Calculated properties

Formula & Symmetry & System & Theory & Remark & Theoretical band gap [eV] \\
\hline
orthorhombic Ba1 Ni1 O5 Yb2 & Immm, #71 & -0.75% uniaxial strain along [001] & DFT-PBEsol & 4f levels left out & 0.00 \\
IrNiZn6 & Pmm2 & - & HISS & - & 0.00 \\
Ba2AgLiTe2F2 & P-4m2 & +2.25% shear strain between [001] and [100] & GW (G0W0 from HSE06) & - & 3.51 \\
tetragonal Co1 Mn4 Nb5 & P4/mmm, #123 & - & DFT (r2SCAN) & - & 0.00 \\
monoclinic Br2 I1 Sn1 & C2/m, #12 & -2% biaxial strain in the (001) plane & evGW0@r2SCAN & - & 4.42 \\
tetragonal Co4 Ga3 Zn1 & P4/mmm, #123 & - & PBEsol+DMFT & - & 0.00 \\
Fe6ZrGe4 & R-3m & spins parallel & DFT (LDA) & - & 0.00 \\
monoclinic Pd1 Pt5 S12 & C2/m, #12 & -0.8% uniaxial strain along [100] & HSE06+D3(BJ) & - & 1.28 \\